{"compound": "PtCu5Zn6", "space_group": "Immm", "method": "HSE06", "remark": "doubtful: it includes the strain energy of another functional's geometry", "formation enthalpy [eV per atom]": -0.21}